Calculated properties

CaZrSe2 [P63/mmc, No. 194] by DFT (PBEsol) -> E_f -1.60 eV per atom
BaCdGa3 [F222, No. 22] by HSE06 hybrid DFT -> atomic volume 24.0 Å³/atom
BaSrCa2Sb2 [I4mm] by PET-OMat-S (machine-learned potential) -> highest zone-center phonon frequency of the computed cell 218.7 cm-1, enthalpy of mixing ΔH_mix from the I4/mmm end members SrCaSb and BaCaSb 6.871 meV per atom
Cu2CdPbS2Se2 [Fmm2, No. 42] by DFT-LDA -> electronic density of states near the Fermi level (within about 0.2 eV) 0.250 states/eV per atom
AsAt3 [R-3, No. 148], at 3 gigapascals by HSE06+D3 -> theoretical band gap 1.81 eV
BiSb3STe5 [R3m, No. 160] by DFT-LDA -> theoretical band gap 0.15 eV
Au3SnSb2 [I4/mmm] by DFT-LDA -> electronic density of states near the Fermi level (within about 0.2 eV) 0.423 states/eV per atom
V5Co [Cmmm] by SevenNet-l3i5 (machine-learned potential) -> bulk modulus B 201 GPa
SnGeSiO6 [P312, No. 149], under biaxial strain of -1.5% in the (0001) plane by rigid-ion Morse (force field) (remark: without LO-TO splitting) -> ω_max(Γ) 928 cm-1
RuAl2 [Fddd, No. 70], uniaxial strain ∥ [010]: +0.75% by mBEEF -> atomic volume 13.7 Å³/atom
ZnN6 [P21/c, No. 14], under biaxial strain of +1% in the (001) plane by r2SCAN+D3(BJ) -> theoretical E_g^dir 4.257 eV
HfTaCd [P4/nmm, No. 129], fixed HfTaAg cell by LDA (VWN) -> electronic density of states near the Fermi level (within about 0.2 eV) 0.706 states/eV per atom
CdHg4SSe4 [Imm2] by DFT (PBEsol) -> a-axis lattice constant 4.301 angstrom, b-axis length 4.302 angstrom, lattice constant c 30.24 angstrom, D_calc 7.495 g/cm^3, avg. NN distance r_NN 2.618 angstrom
MgAg2GeO4 [I-4, No. 82] by DFT (PBEsol) (remark: doubtful: the cell is unstable against strain in DFT) -> second-order elastic constant C11 94.70 GPa, second-order elastic constant C12 138.0 GPa, second-order elastic constant C13 92.83 GPa, second-order elastic constant C33 111.7 GPa, second-order elastic constant C44 -21.76 GPa
ordered Mg1.5Zn0.5SiO4 [R-3m, No. 166] by r2SCAN meta-GGA -> lowest q = 0 optical phonon frequency ν_opt (minus sign if imaginary) 143.8 cm-1, mean κ_lat (T = 300 K) 14.77 W m⁻¹ K⁻¹, κ_lat ⊥ c at 300 K 14.06 W m⁻¹ K⁻¹, mean κ_lat of the monoisotopic crystal at T = 300 K 15.18 W m⁻¹ K⁻¹
MgZnGa [P63/mmc, No. 194] by r2SCAN meta-GGA -> E_f -0.11 eV per atom
W3Cu [Immm] by r2SCAN+rVV10 -> electronic density of states near the Fermi level (within about 0.2 eV) 0.652 states/eV per atom, mean magnitude of the group velocity on the Fermi surface 4.054 10⁵ m/s
AgY2Sc [P4/mmm] by DFT (PBEsol) -> direction-averaged ρλ 12.88 10⁻¹⁶ Ω m², ρλ perpendicular to the c-axis 10.93 10⁻¹⁶ Ω m², ρλ along the c-axis 20.02 10⁻¹⁶ Ω m², Poisson's ratio (Hill) 0.319, longitudinal acoustic velocity (polycrystalline average) 4.022 km s⁻¹, polycrystalline shear wave velocity 2.074 km s⁻¹
Pb4SnS4Se [R-3m], -2% biaxial strain in the (0001) plane by HSE06 hybrid DFT -> theoretical E_g^dir 0.443 eV, E_strained − E_unstrained 5.823 meV per atom, average of the two in-plane principal stresses (tension taken as positive) -1.774 GPa
CaWSe2O2 [I41, No. 80] by optB88-vdW -> m_e* 0.88 m₀
CaCdSe2 [R-3m, No. 166], fixed CaMgSe2 cell by PBE0 -> theoretical band gap 3.46 eV
MgPd2Ga [P63/mmc] by HSE06 hybrid DFT -> E_f -0.78 eV per atom
Ag2LaAs2 [P-3m1, No. 164], fixed Mg2LaAs2 cell by r2SCAN meta-GGA -> resistivity ρ at 300 K 27.7 micro-ohm cm
SrMg2Se3 [Immm, No. 71], fixed CaMg2Se3 cell by DFT (PBEsol) (remark: without LO-TO splitting) -> ω_max(Γ) 264 cm-1